formula & space group & system & method & remark & result \\
\hline
In-Ga-Zn oxide (amorphous, 2:3:1 metal atomic ratio) & - & O atom (of a hydroxyl; neighbours Ga at 1.83 Å (which has 4 O), In at 2.15 Å (6 O); H at 1.043 Å; 1.04 Å from the defect) at interstitial H (charge -1; as a hydroxyl; nearest metals Ga at 2.4 Å, Ga at 2.5 Å, In at 2.6 Å, Ga at 2.8 Å and In at 3.2 Å) & DFT (r2SCAN) & not checked against measurements; a learned potential made the glass; the structure isn't a minimum in HSE06; metals trap two of the electrons, and in HSE06 such forms are almost never as stable as charge +1; without the cell's charged background, about 0.2 eV higher per unit of positive charge; with the core hole its sign may differ & initial-state O 1s binding-energy shift (relative to its element's mean in the defect-free film) 0.09 eV; initial-state O 1s binding-energy shift (relative to the same atom without the defect) 1.19 eV \\
amorphous SiO2 with 4.1 OH per nm² & - & band of the O-H stretch of hydrogen-bonded OH bonded to Hf (one mode per cell) at the reacting site before the step O-H* + O-Hf(OH)3* → (O)2Hf(OH)2* + H2O (earlier: HfCl4 binds at O-H and loses Cl as HCl, then H2O replaces the grafted group's Cl with OH, releasing HCl (three times)), 1.5 nm² cell & DFT (PBEsol) & not checked against measurements; one small patch, and a learned potential made the glass; rough, from few k-points & infrared intensity (per cell, summed over both in-plane directions) 340 km/mol \\
solid Cr(C20H30Si) (C20H30Si has SMILES Cc1c(C)c(C)[c-]([Si](C)(C)[c-]2c(C)c(C)c(C)c2C)c1C) & - & molecular solid, space group: P-1, formula units per primitive cell: 4 & r2SCAN+rVV10//rev-vdW-DF2 & the same calculation in rev-vdW-DF2 missed its lab check on differences between like compounds & static sublimation energy (no vibrations) 133.4 kJ/mol; sublimation enthalpy at 298 K (estimated as the static energy minus 2RT) 128.5 kJ/mol \\
ordinary carbon-carbon bond near the boundary between SiO2 and the polar faces of the 4H polytype of SiC (model 4) & - & 1.1 Å into the 4H-SiC from interface 1, the Si face, (0001), of 4H-SiC against SiO2, at a site bonded to 1 C + 3 Si & hybrid DFT (HSE06) & one site in one model & shortest distance across the site, C-C (charge state -2) 1.59 Å \\
adsorbate-free monoclinic ZrO2(-111) surface & - & ordered monolayer of the amine C10H6F17N (R-NH2 → RNH2*, R = 1H,1H,2H,2H-perfluorodecyl) & r2SCAN+rVV10 on rev-vdW-DF2 geometries & this kind of calculation missed its lab check & packing density with the lowest energy per molecule (out of 2.25 and 3.38) 2.25 molecules/nm² \\
bare Si0.5Ge0.5(100), with buckled dimers (p(2×2)) & - & one impact of a neutral 5 eV H atom, incident along the normal, aimed at a point 0.1 Å from the highest Si atom, on a line that passes 0.10 Å from Si 0.9 Å below the top and 1.97 Å from Ge 3.1 Å below the top, slab at 0 K, depths below the host's highest atom, negative above it & r2SCAN molecular dynamics & one trajectory, not a mean & gain in potential energy (at 0.3 fs) -0.14 eV; gain in potential energy (at 2.3 fs) -0.47 eV; gain in potential energy (at 4.2 fs) -1.50 eV; gain in potential energy (at 6 fs) 0.30 eV; gain in potential energy (at 6.9 fs) 4.70 eV; gain in potential energy (at 9.1 fs) -1.74 eV \\
amorphous Ga2O3 & - & O atom (bonded to 3 Ga; 2.70 Å from the defect) (the lower in coupling of 2 such) at interstitial H (charge -1; as H on metal; nearest metals Ga at 1.6 Å, Ga at 2.0 Å, Ga at 2.7 Å, Ga at 2.9 Å and Ga at 2.9 Å) & HSE06 on r2SCAN geometries & such values missed their lab check; a learned potential made the glass; usually not the lowest form at this charge & quadrupole coupling C_Q of ¹⁷O 5.34 MHz \\
Pd2Si & P-62m & silver diffusing by the vacancy mechanism, Pd-site species + V_Pd pair, chemical-potential range cut off by elemental precipitation or spontaneous vacancies, stability against other compounds not imposed & RPBE on r2SCAN geometries & the same calculation in r2SCAN missed its lab check; diffusion in real samples may be far faster & activation energy of diffusion with equilibrium vacancies (Pd-rich) 2.53 eV; activation energy of diffusion with equilibrium vacancies (Si-rich) 1.54 eV \\
hydrogen interstitial defect in a-In-Sn-O, In/Sn = 9/1 & - & simulation cell of 153 atoms, sample ID 2 & HISS + transition-state theory with r2SCAN prefactors & a learned potential made the glass; the activation energy is too high, to judge by measurements on In-Ga-Zn oxides & log10 of the defect's diffusivity in cm²/s (charge +1, at 100 °C) -16.0; log10 of the defect's diffusivity in cm²/s (charge +1, at 200 °C) -12.9; log10 of the defect's diffusivity in cm²/s (charge +1, at 300 °C) -11.0; log10 of the defect's diffusivity in cm²/s (charge +1, at 400 °C) -9.6 \\
amorphous In-Ga-Zn oxide (In:Ga:Zn = 1:4:1) & - & random atom, defect-free & HSE06 ΔSCF on r2SCAN geometries & not checked against measurements; a learned potential made the glass & core-level Zn 2p binding-energy shift (relative to its element's mean in the defect-free film, mean over the 9 sites where it's bonded to 4 O) 0.02 eV; core-level Zn 2p binding-energy shift (relative to its element's mean in the defect-free film, mean over the 7 sites where it's bonded to 5 O) -0.11 eV \\
amorphous GaZnO_x (Ga/Zn = 1/1) & - & O atom (bonded to 1 Ga and 2 Zn; to 1 Ga and 3 Zn without the defect; 2.82 Å from the defect) at an O vacancy (charge +2; the missing O was bonded to 1 Ga and 3 Zn; nearest metals Ga at 2.1 Å, Zn at 2.7 Å, Zn at 2.8 Å, Zn at 2.9 Å and Ga at 3.2 Å) & HSE06 on r2SCAN geometries & such values missed their lab check; a learned potential made the glass; includes a lasting rearrangement of the glass & quadrupole coupling C_Q of ¹⁷O -4.70 MHz \\
reaction Si2H6* → 2 SiH3* on Co/Si-terminated CoSi(100) precovered with 3.2 Me-amd per nm² & - & 1.56 nm² cell, Me-amd: N,N'-dimethylacetamidinate & optB88-vdW//rev-vdW-DF2 & the same calculation in rev-vdW-DF2 missed its lab check on clean surfaces' barriers; it may split as it lands; the layer has a lower arrangement that the search missed; the saddle has no imaginary mode on a rigid slab & activation barrier from the adsorbed reactant 0.30 eV \\
c-In2O3 & - & bismuth substituting for indium, charge +1, spin 1/2, on the In site with 6 O at a mean 2.19 Å, about C2 symmetry, nucleus: O with 1 Bi at 2.17 Å and 3 In at 2.21 to 2.26 Å, 2.17 Å from the atom with the most spin, mean of 2 alike & r2SCAN on HSE06 geometries & - & quadrupole coupling eQVzz/h of ¹⁷O -2.80 MHz; net spin on the atom (in its Voronoi cell) 0.130 electrons \\
wurtzite-phase Al0.86B0.14N (0001) layer between two grounded W-terminated WN (0001) contacts & - & N = 8 cation planes, zigzag-chain ordering of the minority cation, WN (NiAs type) strained to the film, monodomain & PBEsol on r2SCAN+rVV10 geometries & not checked against measurements; the electrode is strained by up to 5.5%; an interface reacted & out-of-plane electric field in the film (negative if it opposes the polarization) 1.7 MV/cm \\
Ge dangling bond backed by two Si and one Ge near the interface of SiO2 on relaxed Si0.25Ge0.75(001) & - & 0.9 Å into the Si0.25Ge0.75 from interface 1, total charge 0, reaction: Ge-H → H in one of that atom's back bonds & RPBE + transition-state theory with a kT/h prefactor & one path at one site in one model; the same calculation in HSE06 missed its lab check & log10 of the zero-point-corrected forward rate per second (at 125 °C) -4.9; log10 of the zero-point-corrected forward rate per second (at 400 °C) 2.6 \\
amorphous GaZnO_x (Ga/Zn = 2/1) & - & Zn atom (bonded to 4 O; to 5 O without the defect; 3.87 Å from the defect) at interstitial H (charge -1; as a hydroxyl; nearest metals Ga at 2.2 Å, Ga at 2.2 Å, Zn at 2.4 Å, Ga at 2.9 Å and Ga at 3.1 Å) & DFT (r2SCAN) & not checked against measurements; a learned potential made the glass; metals trap two of the electrons; without the cell's charged background, about 0.2 eV higher per unit of positive charge; with the core hole its sign may differ & initial-state Zn 1s binding-energy shift (relative to its element's mean in the defect-free film) 0.26 eV; initial-state Zn 1s binding-energy shift (relative to the same atom without the defect) 0.14 eV \\
the gas-phase silylation SiH3N(CH3)2 + Si2Cl6 → SiH3SiCl3 + SiCl3N(CH3)2 & - & - & transition-state theory with Eckart tunneling on ωB97M-V//ωB97X-D3(BJ) & not checked against measurements & log10 of the reaction probability per collision (100 °C, high-pressure limit) -22.9; log10 of the reaction probability per collision (200 °C, high-pressure limit) -19.6; log10 of the reaction probability per collision (300 °C, high-pressure limit) -17.4; log10 of the reaction probability per collision (400 °C, high-pressure limit) -15.8 \\
bare Ir(111) & - & ordered monolayer of the phosphonic acid C18H39O3P (R-PO(OH)2 → RPO3* + H2, R = octadecyl) & rev-vdW-DF2 & not checked against measurements; a thicker slab probably binds a little more strongly; a small difference, which magnifies errors & reaction energy per added molecule (on going from 3.93 to 4.49 per nm², negative if favourable) -2.7 eV; reaction energy per added molecule (on going from 4.49 to 5.24 per nm², negative if favourable) -1.6 eV \\
Ti2CN & I4_1/amd & scandium substituting for titanium, ordered alloy & DFT (r2SCAN) & - & Bader charge of Sc 1.74 e; magnetic moment of Sc 0 μB; relaxation volume 3.6 Å³; shortest Sc-N distance 2.17 Å; shortest Sc-C distance 2.19 Å \\
TaSi2 & P6222 & Ir migration by the vacancy mechanism, on Ta's site, paired with a vacancy of Ta & DFT (r2SCAN) & not checked against measurements; an upper bound; a lower path may be missing; activation energies built on it missed their lab check & migration barrier (in all three dimensions) 6.01 eV; top of the highest hop in which the guest moves (above the lowest guest-vacancy pair) 4.46 eV \\
Al(C2H5)3_ad → Al(C2H5)2_ad + C2H5_ad on CuAl2(001) (θ phase, Al-terminated, 6.2 preadsorbed C2H5/nm²) & - & 1.46 nm² of surface per periodic cell & optB88-vdW//rev-vdW-DF2 & the same calculation in rev-vdW-DF2 missed its lab check on clean surfaces' barriers; the surface itself rearranges; the layer has a lower arrangement that the search missed; the layer rearranges into a higher form than its reference, and a lower one may exist & activation barrier from the adsorbed reactant 2.44 eV \\
polar orthorhombic (Pca21) ZrO2 with Y on 6.25% of the cation sites and Cl on 3.12% of the anion sites & - & stress-free, Zr30Y2O62Cl2 SQS supercell, one configuration & r2SCAN+rVV10 & not checked against measurements & Hill bulk modulus 192 GPa; Hill shear modulus 100 GPa \\
NiSi(010) (clean surface, Pnma indexing, b = shortest axis) & - & C atom (bonded to 3 C and N; C-C 1.52 to 1.53 Å, C-N 1.53 Å) of intact adsorbed SiH2(NHtBu)2, at a coverage of 0.44/nm² & r2SCAN on r2SCAN+rVV10 geometries & the thin slab distorts; the surface is metastable, as it has a lower form & Bader charge of C (ground state) 0.31 e; Bader charge of C (with the core hole, counting its charge) -0.73 e; adsorbate's gain of Bader electrons with the core hole (which overstates the charge transfer) 0.44 \\
reaction of the F⁻ anion with SiF3–OSi(OH)3 (model compound for SiO2) that cleaves the Si–O linkage in water & - & 2 additional explicit H₂O, etchant at 1 mol L⁻¹, associative reaction path & ωB97M-V/SMD//B3LYP-D4 & this method missed its lab check & Gibbs energy of the reactant complex relative to the separated reactants (25 °C) -2.0 kJ/mol; Gibbs energy of the first intermediate relative to the separated reactants (adduct, 25 °C) -53.1 kJ/mol; Gibbs energy of the second transition state relative to the separated reactants (Si-O forms, 25 °C) -32.6 kJ/mol; Gibbs energy of the second intermediate relative to the separated reactants (adduct, 25 °C) -44.7 kJ/mol; Gibbs energy of the third transition state relative to the separated reactants (2 H transfers, 25 °C) -6.8 kJ/mol; Gibbs energy of the third intermediate relative to the separated reactants (adduct, 25 °C) -23.5 kJ/mol \\